DFT results

Task: estimate the the study of a defect (r2SCAN, against HSE06's band edges) result for In on Sn's site in Al4SnO7 in Pmn21.
Answer: formation energy of the defect with the Fermi level at mid-gap, under growth conditions that favour it 1.14 eV

Task: estimate the the study of a defect (r2SCAN, against HSE06's band edges) result for Sn replacing Ge in pyrite-type GeN2 in Pa-3.
Answer: formation energy of the defect with the Fermi level at mid-gap, under growth conditions that favour it 0.97 eV

Task: estimate the the study of a defect (r2SCAN, against HSE06's band edges) result for Al replacing Si in monoclinic Cu2S3Si in Cc.
Answer: formation energy of the defect with the Fermi level at mid-gap, under growth conditions that favour it -0.02 eV

Task: estimate the the study of a defect (r2SCAN+rVV10, against HSE06's band edges) result for Ti on Se's site in NbSe2Cl2 in P-1.
Answer: formation energy of the defect with the Fermi level at mid-gap, under growth conditions that favour it 3.49 eV

Q: What does the study of a defect (r2SCAN+rVV10, against HSE06's band edges) give for a S vacancy defect in Al4As4CdS in R3m?
A: The formation energy of the defect with the Fermi level at mid-gap, under growth conditions that favour it is 1.35 eV.

Task: estimate the the study of a defect (r2SCAN+rVV10, against HSE06's band edges, with one trapped carrier's self-interaction removed) result for C replacing As in calcium gallium arsenide (Ca3GaAs3) in Pnma.
Answer: formation energy of the defect with the Fermi level at mid-gap, under growth conditions that favour it 2.69 eV

Task: estimate the the study of a defect (r2SCAN, against HSE06's band edges) result for Co replacing Y in yttrium scandium oxide (YSc3O6) in Ia-3.
Answer: formation energy of the defect with the Fermi level at mid-gap, under growth conditions that favour it 0.63 eV

Task: estimate the the study of a defect (r2SCAN+rVV10, against HSE06's band edges) result for Cu at an interstitial site in N6S5 in C2/c.
Answer: formation energy of the defect with the Fermi level at mid-gap, under growth conditions that favour it 0.71 eV and interstitial formation energy at mid-gap (elemental reference) 0.06 eV

Q: What does the study of a defect (r2SCAN, against HSE06's band edges) give for F at an interstitial site in indium tin selenide (In4SnSe4) in Pa-3?
A: The formation energy of the defect with the Fermi level at mid-gap, under growth conditions that favour it is 0.38 eV and the interstitial formation energy at mid-gap (elemental reference) is -3.19 eV.

Q: What does the study of a defect (r2SCAN+rVV10, against HSE06's band edges) give for Al at an interstitial site in mercury cadmium sulfide (HgCd3S4) in P-43m?
A: The formation energy of the defect with the Fermi level at mid-gap, under growth conditions that favour it is 1.17 eV and the interstitial formation energy at mid-gap (elemental reference) is -1.36 eV.

Q: What does the study of a defect (r2SCAN+rVV10, against HSE06's band edges) give for Se at an interstitial site in wurtzite InP?
A: The formation energy of the defect with the Fermi level at mid-gap, under growth conditions that favour it is 2.46 eV and the interstitial formation energy at mid-gap (elemental reference) is 1.81 eV.

Q: What does the study of a defect (r2SCAN, against HSE06's band edges) give for a N vacancy defect in Hf3N2O3 in Cmcm?
A: The formation energy of the defect with the Fermi level at mid-gap, under growth conditions that favour it is 1.91 eV.

Q: What does the study of a defect (r2SCAN+rVV10, against HSE06's band edges) give for H at an interstitial site in BrOPr in P4/nmm?
A: The formation energy of the defect with the Fermi level at mid-gap, under growth conditions that favour it is 1.57 eV.

Task: estimate the the study of a defect (r2SCAN, against HSE06's band edges) result for interstitial N in NiSi64 in R-3m.
Answer: formation energy of the defect with the Fermi level at mid-gap, under growth conditions that favour it 2.68 eV and interstitial formation energy at mid-gap (elemental reference) 0.44 eV

Q: What does the study of a defect (r2SCAN+rVV10, against HSE06's band edges) give for interstitial F in MgHg4Se5 in I-4m2?
A: The formation energy of the defect with the Fermi level at mid-gap, under growth conditions that favour it is 1.39 eV and the interstitial formation energy at mid-gap (elemental reference) is -2.97 eV.

Task: estimate the the study of a defect (r2SCAN, against HSE06's band edges) result for Fe replacing Ga in gallium aluminum nitride (GaAl3N4) in Pm.
Answer: formation energy of the defect with the Fermi level at mid-gap, under growth conditions that favour it 1.41 eV